Simulation summary

[PBEsol] AgAlCuMn [F-43m], (001) biaxial strain, ε = +2%: mass density = 7.437 g/cc, average nearest-neighbour interatomic distance = 2.640 Å, shortest Ag–neighbor distance in the first coordination shell = 2.640 Å, first-shell Ag bond distance (max.) = 2.640 Å, relative change in the (001) interplanar spacing = -3.444 %
[SOGGA11-X] Na3PSe4 [Pmn21], using the Ag3PSe4 cell parameters: theoretical band-gap energy = 4.01 eV
[LDA] Cl6CsNb [F-43m]: effective mass of electrons = 1.19 m₀
[r2SCAN] HfPtTe6Zr [Cm]: theoretical lowest direct band-gap energy E_dir = 0.277 eV
[M06-SX] C2In4SSe [I-4]: theoretical lowest direct band-gap energy E_dir = 1.407 eV, directional harmonic mean hole mass ⟨1/m_h*⟩⁻¹ = 0.220 m₀
[MACE-MPA-0 (machine-learned potential)] FeGa2Ti6 [P-62m]: modulus of rigidity (Hill average) = 48.43 GPa, Young's modulus (Voigt–Reuss–Hill average) = 126.8 GPa, single-crystal elastic constant C11 = 173.5 GPa, single-crystal elastic constant C12 = 80.75 GPa, single-crystal elastic constant C13 = 87.28 GPa, single-crystal elastic constant C33 = 140.2 GPa
[PBEsol+DMFT] CoGeO2 [Cm], using the MnGeO2 cell parameters: theoretical band-gap energy = 2.57 eV
[r²SCAN+D3(BJ)] C2N2S3 [Pnma]: incompressibility = 12 GPa
[r2SCAN] chalcopyrite AlCuS2, (110) biaxial strain, ε_∥ = +2%, ε_⊥ = 0: median optical excitation energy = 6.721 eV, strain energy E_s = 8.706 meV/atom, mean in-plane stress σ_∥ (positive = tensile) = 3.821 GPa
[PBEsol] AuMo2Se4 [Fd-3m] (remark: not the ground state; without LO-TO splitting): maximum zone-center phonon frequency (no LO-TO splitting) = 253 cm⁻¹
[mBEEF] BaMg3O4 [Cmmm]: average volume per atom = 12.3 Å³ per atom
[PBEsol] Cd2GeP4Sn [P1]: heat of formation = -0.04 eV atom⁻¹
[PBEsol+SOC] Co3Ga [Pm-3m]: average DOS within approximately ±0.2 eV of the Fermi level = 1.606 states/eV per atom, maximum local spin moment = 1.332 μB, maximum magnitude of the site-projected orbital moment = 0.098 μB
[HSE06] AuK3Na2O2Te [P-4m2], (001) biaxial strain, ε = -2%: average volume per atom = 26.2 Å³ per atom
[PBEsol] STe2Zn3 [P3m1], +0.5% strain applied along the [1-100] axis: average volume per atom = 25.0 Å³ per atom
[LDA] Co2NbPt [Fm-3m]: average DOS within approximately ±0.2 eV of the Fermi level = 1.453 states/eV per atom, average band velocity magnitude at E_F = 2.131 10⁵ m/s, spin polarization ratio near the Fermi energy = -12.66 %, maximum local spin moment = 0.077 μB
[r2SCAN] AgLa5S8 [I-4], (100) biaxial strain, ε_∥ = +1.6%, ε_⊥ = 0 (remark: doubtful): directional harmonic mean hole mass ⟨1/m_h*⟩⁻¹ = 1.110 m₀
[r2SCAN] Ir5W [Amm2], (100) biaxial strain, ε = -1.2%: average volume per atom = 14.3 Å³ per atom
[HSE06] MnPbSr [P4/nmm] (remark: not the ground state; doubtful: it includes the strain energy of another functional's geometry): heat of formation = -0.36 eV atom⁻¹
[LDA] Mg3WPt12 [P4/mmm]: average DOS within approximately ±0.4 eV of the Fermi level = 0.683 states/eV per atom
[PBEsol] HfZrO2Se2 [Pmm2]: first-shell Hf bond distance (max.) = 1.972 Å
[PBEsol] GePd2SiV2 [Pmc21], using the Ta2Pd2GeSi cell parameters: magnetic moment per atom = 0.30 Bohr magnetons per atom
[r2SCAN] Al5InP6 [C222]: cell parameter a = 5.541 Å, b-axis length = 16.61 Å, cell parameter along the c axis = 5.540 Å, mass density = 2.837 g/cc, average nearest-neighbour interatomic distance = 2.384 Å, shortest P–neighbor distance in the first coordination shell = 2.366 Å
[HSE06] As2F8O2Pb [P-1]: theoretical band-gap energy = 4.95 eV
[optB86b-vdW] AsCe2Cl2I [P4mm], +1% strain applied along the [001] axis: magnetic moment per atom = 0.31 Bohr magnetons per atom
[HSE06] Cs2PdS2 [Cmc21], (100) biaxial strain, ε = -1.2%: average volume per atom = 29.7 Å³ per atom
[r2SCAN] Sn6S2PoTe3 [C2/m]: average volume per atom = 30.3 Å³ per atom
[mBEEF] CoH2O2, two-dimensional structure, uud state: average DOS within approximately ±0.4 eV of the Fermi level = 0.562 states/eV per atom, spin polarization ratio near the Fermi energy = -32.85 %, maximum local spin moment = 2.658 μB, ΔE with respect to the parallel-spin start = 4.394 meV per Co atom
[BLYP+D3] LiNaS2Zn [P3m1]: effective mass of electrons = 0.21 m₀
[PBEsol+D3] Cu4Sn2Sr [I4/mcm] (remark: doubtful: it includes the strain energy of another functional's geometry): heat of formation = -0.23 eV atom⁻¹
[PBEsol] CuGa2PS2 [I-4m2]: effective mass of electrons = 0.12 m₀
[r2SCAN] Ag2CuInS4 [I-42m], (001) biaxial strain, ε = +1.6%: theoretical band-gap energy = 0.00 eV